First-principles data

At the HSE06 hybrid DFT level, Cu3ScAl2O6 (C2/m) (remark: doubtful: it includes the strain energy of another functional's geometry) shows an alloy formation enthalpy from the R-3m parent compounds CuAlO2 and CuScO2 of 35.74 meV per atom.